| compound | space group | theory | result |
|---|---|---|---|
| triclinic C$_6$H$_{14}$N$_4$O$_4$Te$_2$ | P$\bar{1}$ | r2SCAN+D3(BJ) | calculated energy gap 1.85 eV |
| AlNb2Mo | Immm | DFT (PBEsol) | density of states within about 0.2 eV of the Fermi energy 0.837 states/eV per atom; Fermi-surface average of v$_F$ 3.057 10⁵ m/s |